Simulation summary

With r2SCAN+rVV10, we obtain for a top Y atom (originally bonded to 8 F) carrying 3 OCH3 (the surface has 3 F fewer) on YF$_{3}$(010) surface (surface area of 1.66 nm² per cell) (remark: a state may be metastable) an Y Bader charge of 2.37 e, a sum of the Bader charges of the ligands of -2.21 e, an outward displacement of the Y atom of 0.04 Å, a shortest bond length between the Y atom and the surface of 2.27 Å and a number of remaining Y–surface bonds of 5.